the elementary step MoOCl3* + Si* → MoOCl2* + SiCl* on Mo(110) was studied in harmonic transition-state theory on rev-vdW-DF2 (remark: this method missed its lab check on barriers), where its log10 of the forward rate constant in s⁻¹ (200 °C, per site at unit coverages) equals -0.5, its log10 of the forward rate constant in s⁻¹ (300 °C, per site at unit coverages) equals 1.9, its log10 of the forward rate constant in s⁻¹ (400 °C, per site at unit coverages) equals 3.5 and its log10 of the backward rate constant in s⁻¹ (300 °C, per site at unit coverages) equals 5.6. the surface reaction CH3CH(CH3)CHC(CH3)CH3_ads → CH3C(CH3)CHC(CH3)CH3_ads + H_ads on single-crystal Ru(10-15) was studied in harmonic transition-state theory on r2SCAN+rVV10//rev-vdW-DF2 (remark: the same calculation in rev-vdW-DF2 missed its lab check on barriers), where its log10 of the forward rate constant in s⁻¹ (200 °C) equals 11.4, its log10 of the forward rate constant in s⁻¹ (300 °C) equals 11.8, its log10 of the forward rate constant in s⁻¹ (400 °C) equals 12.0, its log10 of the backward rate constant in s⁻¹ (300 °C, per site at unit coverages) equals 5.4 and its log10 of the reaction probability per collision from the gas (300 °C) equals 0.0. the reaction Rh(acac)(CO)2* → Rh(acac)(CO)* + CO* on Rh(111) precovered with 10.2 H per nm² (1.57 nm² cell, acac: acetylacetonate) was studied in harmonic transition-state theory on RPBE//rev-vdW-DF2 (remark: may be too fast, as any rise to the separated fragments isn't counted), where its log10 of the forward rate constant in s⁻¹ (200 °C) equals 10.1, its log10 of the forward rate constant in s⁻¹ (300 °C) equals 10.6, its log10 of the forward rate constant in s⁻¹ (400 °C) equals 11.0 and its log10 of the reaction probability per collision from the gas (300 °C, if the layer doesn't block it) equals -5.6. Within harmonic transition-state theory on optB88-vdW//rev-vdW-DF2, the surface reaction SiH2_ads → SiH_ads + H_ads on single-crystal Ir(211) (remark: the same calculation in rev-vdW-DF2 missed its lab check on barriers; the saddle is mainly another motion than the bond's breaking) is found to have a log10 of the forward rate constant in s⁻¹ (200 °C) of 11.6, a log10 of the forward rate constant in s⁻¹ (300 °C) of 11.8, a log10 of the forward rate constant in s⁻¹ (400 °C) of 11.9 and a log10 of the backward rate constant in s⁻¹ (300 °C, per site at unit coverages) of -1.5. Within harmonic transition-state theory on RPBE//rev-vdW-DF2, the reaction CH2CNCH2* → CH2CN* + CH2* on Cu(111) is found to have a log10 of the forward rate constant in s⁻¹ (200 °C) of 1.5, a log10 of the forward rate constant in s⁻¹ (300 °C) of 3.8, a log10 of the forward rate constant in s⁻¹ (400 °C) of 5.4 and a log10 of the backward rate constant in s⁻¹ (300 °C, per site at unit coverages) of 7.0.